Compound, Symmetry, Case, Method, Remark, Result
*SiI2OCH(CH3)2 → *SiIOCH(CH3)2 + *I on the Si/Ti-terminated Ti5Si3(0001) facet, -, -, r2SCAN+rVV10//rev-vdW-DF2, "the same calculation in rev-vdW-DF2 missed its lab check; run without spin, with rev-vdW-DF2's change with spin added; the program warned about an electronic state; the barrier may be far too high, as the path may not begin at the reactant's lowest pose", transition-state energy relative to the adsorbed reactant 0.64 eV
amorphous Ga-Zn oxide (Ga:Zn = 1:1), -, "H atom (neighbours Zn at 1.72 Å (which has 3 O), Zn at 1.83 Å (3 O), Ga at 2.08 Å (4 O); nearest O at 2.46 and 2.65 Å) at an O vacancy holding one H (charge +1; as H on metal; the missing O was bonded to 1 Ga and 3 Zn; nearest metals Zn at 1.9 Å, Zn at 1.9 Å, Ga at 2.0 Å, Zn at 2.4 Å and Zn at 3.7 Å)", DFT (r2SCAN), "such values missed their lab check, which had only other elements; a learned potential made the glass", C_Q (e²qQ/h) of ²H 0.051 MHz; quadrupolar asymmetry 0.43
beta-Si3N4, P63/m, "Re on Si's site, charge 0, spin 1/2, about Cs symmetry, nucleus: Si with 4 N at 1.69 to 1.74 Å, 3.03 Å from the atom with the most spin, mean of 2 alike", PBEsol on HSE06 geometries, the isotropic part lacks core polarization, Fermi-contact hyperfine coupling a for silicon-29 2.33 MHz; axial spin-dipolar term b of the ²⁹Si A-tensor (A∥ = a_iso + 2b) -0.85 MHz
4H-silicon carbide, -, "Zn incorporated on the Si sublattice (ZnSi), at a hexagonal (h) Si lattice site, total spin moment 1 μB in the -1 charge state and 0 μB in the -2 charge state", DD-r2SCAN, "from an extrapolated curve; such barriers missed their lab check, and real ones can be far lower", "classical activation energy for hole capture at charge -2, from the CC diagram 1.09 eV"
monoclinic hafnia, P21/c, "La incorporated on the Hf sublattice next to C incorporated on the O sublattice (LaHf–CO), charge +3, at a 3-fold site of O, C1 symmetry, local vibrational mode: the 2nd highest of 3, mainly a stretch of O-C", RPBE at r2SCAN's lattice, "its lab check passed, but had no case like this", harmonic vibrational frequency 1161 1/cm
water-induced Si–F bond scission in the Si(SiH3)3–F cluster model of post-halogen-etch Si in aqueous media, -, "associative route in pure H₂O, 4 explicit waters in addition to the reactants", r2SCAN-D4/SMD//B3LYP-D4, this method missed its lab check; the change with temperature is unreliable, log10 of the pseudo-first-order Eyring rate constant per bond in s⁻¹ at 80 °C in pure water 1.2; log10 of the pseudo-first-order Eyring rate constant per bond in s⁻¹ at 160 °C in pure water 1.5
surface reaction N2O_ads → NO_ads + N_ads on Ru(0001) with 2.0 × 10¹⁴ cm⁻² of preadsorbed CH2CHCHCH2, -, 1.02 nm² of surface per periodic cell, RPBE//rev-vdW-DF2, -, "transition-state energy relative to the adsorbed reactant 0.11 eV; Ea of the reverse step, with the products adsorbed apart as the reference 2.12 eV; TS energy vs. gas-phase reactant -0.25 eV"
polar orthorhombic (Pca21) ZrO2 with S on 6.25% of the anion sites, -, "stress-free, Zr32O60S4 cell, uniform polarization reversal with oxygen crossing the cation planes, through Pbcm", HSE06 on r2SCAN+rVV10 geometries, -, calculated E_gap (at the transition state) 3.6 eV
protonolysis reaction SnClF(g) + HF(g) → SnF2(g) + HCl(g), -, -, ωB97M-V//ωB97X-D3(BJ), -, Eckart-barrier tunneling enhancement factor at the highest saddle point at 100 °C 1; Eckart-barrier tunneling enhancement factor at the highest saddle point at 200 °C 1; Eckart-barrier tunneling enhancement factor at the highest saddle point at 300 °C 1; Eckart-barrier tunneling enhancement factor at the highest saddle point at 400 °C 1
amorphous In-Ga-Zn oxide (In:Ga:Zn = 5:1:3), -, "O atom (neighbours Zn at 1.98 Å (which has 4 O), In at 2.19 Å (5 O), In at 2.30 Å (4 O), In at 2.34 Å (6 O); 3.65 Å from the defect) at an O vacancy (charge 0; the missing O was bonded to 2 In and 2 Zn; nearest metals Zn at 1.5 Å, In at 1.9 Å, In at 2.0 Å, Zn at 2.9 Å and Zn at 3.5 Å)", r2SCAN with half a core hole, such values missed their lab check; a learned potential made the glass; the structure isn't a minimum in HSE06, shift in the O K-edge absorption threshold with respect to the same atom without the defect -0.32 eV; O K-edge absorption centroid shift relative to the same atom without the defect 0.03 eV
indium(III) phosphide, F-43m, "interstitial Li at the core of the 90° Shockley partial dislocation with P core atoms, Burgers vector 1/6⟨112⟩, line along ⟨110⟩, glide plane (111), core structure: glide set, with the double-period reconstruction, one defect per 16.7 Å of line", HSE06 on r2SCAN geometries, "the same calculation in r2SCAN missed its lab check in Si; includes the potential of a charged line, which depends on the cell", "defect–dislocation interaction energy, attraction counted as positive, Fermi energy 0.55 eV above the valence band edge -0.11 eV; defect–dislocation interaction energy, attraction counted as positive, Fermi energy 1.35 eV above the valence band edge 0.75 eV"
MgO, Fm-3m, "N on O's site next to N on O's site, charge -1, spin 1/2, about D2h symmetry", r2SCAN on HSE06 geometries, -, summed spin population Σρ(Mg) 0.05 electrons; summed spin population Σρ(N) 0.88 electrons; summed spin population Σρ(O) 0.07 electrons